Simulation summary

| formula | symmetry | theory | bulk modulus [GPa] |
|---|---|---|---|
| MnFe5Co2 | I4/mmm | MEAM (force field) | 194 |
| VMo2C2 (vanadium molybdenum carbide) | No. 166 | DFT-PBEsol | 300 |